| Compound | Space group | System | Functional | Result |
|---|---|---|---|---|
| RhPdCuIn | F4̄3m, No. 216 | - | r2SCAN+D3(BJ)-ATM | electronic density of states near the Fermi level (within about 0.4 eV) 0.307 states/eV per atom |
| α-FeSO₄ | - | neutral iron vacancy, supercell of 36 atoms | r2SCAN+rVV10 | total spin moment m_s of the cell 22 μB; max. atomic spin moment m_s 3.864 μB |
| Co₅GaAl₄ | P4/mmm, No. 123 | (110) slab, 6.0 Å thick film | DFT (r2SCAN) | electronic density of states near the Fermi level (within about 0.2 eV) 0.732 states/eV per atom |
| Sc₃TiIr₄ | P4/mmm, No. 123 | neutral iridium vacancy (next to 6 Ir, 4 Sc and 4 Ti), supercell of 32 atoms | PBEsol+DMFT | largest screened d-shell local moment in the paramagnetic phase 0.113 μB; largest equal-time local magnetic moment of any d shell 1.546 μB |
| Li7Mg5Ni4Ag2 | Cm | - | MACE-MPA-0 (machine-learned potential) | volume per atom 15.5 A^3/atom |
| Ta₅Pt | C2/m, No. 12 | - | HISS | calculated bandgap energy 0.00 eV |
| Cr3B2 | P4/mbm | (101) surface, 6.3 Å film | SevenNet-l3i5 (machine-learned potential) | surface formation energy 4.35 J/m2 |
| Mo3Si4 | I4/mmm | neutral Mo vacancy (14-fold site), 35-atom cell | DFT (r2SCAN) | electronic density of states near the Fermi level (within about 0.4 eV) 0.271 states/eV per atom |
| Cd₄FeOTe₄ | I4̄, No. 82 | - | DFT (PBEsol) | volume per atom 28.1 A^3/atom |
| AgHgSI | P212121 | (010) surface, 11.3 Å film | hybrid DFT (HSE06) | calculated bandgap energy 2.76 eV |
| Rb2ZnAsH | P21/m | (100) surface, 13.4 Å film | HSE12s | calculated bandgap energy 1.71 eV |
| L12 AgCu3 | Pm-3m | (111) surface, 8.6 Å film | rev-vdW-DF2 | electronic density of states near the Fermi level (within about 0.2 eV) 0.263 states/eV per atom |